Simulation summary

derived from our DFT code (r2SCAN), and from the RPA on the lowest face (on RPBE's orbitals, with r2SCAN's relaxation) gives V6OsSi (space group Pm-3) a shear modulus × atomic spacing / surface energy (RPA) of 8.7.
derived from VASP (r2SCAN), and from the RPA on the lowest face (on RPBE's orbitals, with r2SCAN's relaxation) predicts that Pr3Sn (space group Pm-3m, #221) has a shear modulus × atomic spacing / surface energy (RPA) of 6.15.